Computed values

Compound  Space group  Method  Result
cubic Mo3Zr  Pm-3n, No. 223  r2SCAN+rVV10  mass density 9.14 g/cm^3; E_compound − E_competing phases 352 meV atom⁻¹; cohesive energy 5.74 eV atom⁻¹; N(EF) 1.00 per eV per atom
CdAlCl4  P-1  r2SCAN+rVV10  mass density 2.92 g/cm^3; E_compound − E_competing phases 12 meV atom⁻¹; cohesive energy 3.30 eV atom⁻¹
monoclinic Cs2TeSe4  C2/m, No. 12  r2SCAN+rVV10  electron density-of-states effective mass 0.64 m₀; effective electron mass mn* in the direction of lowest mass 0.30 m₀; maximum directional electron effective mass 1.68 m₀; CB to CB+1 separation ΔE at the CBM k-point 0.94 eV; hole DOS mass 2.73 m₀; smallest principal effective mass of holes 0.54 m₀
trigonal Nb6Pb3Si4O26  P31m, No. 157  r²SCAN  average volume per atom 13.8 Å³ per atom
cubic Bi4Ba3RbO12  Im-3m, No. 229  r²SCAN  formation energy -1.83 eV atom⁻¹
monoclinic CoFeP5S  C2/m, No. 12  r²SCAN  average volume per atom 14.3 Å³ per atom
rhombohedral zinc indium sulfide  R3m, No. 160  optB86b-vdW  formation energy -0.61 eV atom⁻¹
orthorhombic Ag2CsPS4  I222, No. 23  r2SCAN+rVV10  average volume per atom 25.1 Å³ per atom
cubic Pd6Y2B  Fm-3m, No. 225  PBEsol  mass density 9.67 g/cm^3; N(EF) 1.11 per eV per atom
cubic IrRhLu2  Fm-3m, No. 225  PBEsol  smallest principal value of the phonon-limited resistivity tensor at 300 K 4.81 μΩ-cm; ratio of the resistivity along the least conductive direction to that along the most conductive 1.00; Ziman resistivity ρe-ph at T = 77 K 0.93 μΩ-cm; temperature coefficient of the phonon-limited resistivity at 300 K 0.35 % per K; Drude transport lifetime τtr at T = 300 K 61.6 fs; Drude plasma frequency ωp from PBEsol 4.06 eV
cubic AlZn7  Fm-3m, No. 225  PBEsol, fully quasi-harmonic  mean linear thermal expansion coefficient at 300 K (full QHA, PBEsol) 32.5 10⁻⁶/K
hexagonal BeNb2BP  P-6m2, No. 187  r²SCAN  r2SCAN square-wire resistivity ρ (w = 8 nm, T = 300 K) 52.4 μΩ-cm
hexagonal SnPbF2  P6_3/mmc, No. 194  r2SCAN+rVV10  average volume per atom 25.1 Å³ per atom
cubic Pb2PoSe  Fd-3m, No. 227  HSE06  calculated lowest direct bandgap 0.60 eV
hexagonal PbPd  P6_3/mmc, No. 194  r²SCAN  mass density 11.83 g/cm^3; E_compound − E_competing phases -14 meV atom⁻¹; cohesive energy 3.75 eV atom⁻¹; N(EF) 0.51 per eV per atom
orthorhombic MnCs2GeCl6  Amm2, No. 38  r2SCAN+rVV10  electron density-of-states effective mass 0.85 m₀; effective electron mass mn* in the direction of lowest mass 0.54 m₀; maximum directional electron effective mass 0.91 m₀; CB to CB+1 separation ΔE at the CBM k-point 0.09 eV; hole DOS mass 0.56 m₀; smallest principal effective mass of holes 0.22 m₀
monoclinic Li2LaO3H  P2_1/m, No. 11  r²SCAN  average volume per atom 12.0 Å³ per atom
cubic ordered SrBr0.5Cl1.5  Pn-3m, No. 224  r²SCAN  optical permittivity ε_opt 2.88
hexagonal MgKBr3  P6_3/mmc, No. 194  r2SCAN+rVV10  magnetic moment per atom 0.00 Bohr magnetons per atom
tetragonal AlPt2Li  I4/mmm, No. 139  PBEsol, harmonic  softest optical mode frequency at q = 0 in GGA-PBEsol (negative if unstable) 115 cm-1; ω_max(Γ) (PBEsol, no NAC) 462 cm-1; lowest phonon frequency at cell-doubling q-points (PBEsol, negative if imaginary) 72 cm-1; largest imaginary phonon frequency from PBEsol (shown as negative, 0 if none) 0 cm-1; ω_max (PBEsol phonons) 480 cm-1; centroid of the PBEsol phonon density of states 243 cm-1
monoclinic Sn2InLiSe4  C2/m, No. 12  r2SCAN+rVV10  formation energy -0.69 eV atom⁻¹
cubic IrRh  Fd-3m, No. 227  r²SCAN  average volume per atom 14.0 Å³ per atom
KNa2PO4  I-42m  r²SCAN  magnetic moment per atom 0.00 Bohr magnetons per atom
trigonal Al2TeO6  P312, No. 149  r2SCAN+rVV10  magnetic moment per atom 0.00 Bohr magnetons per atom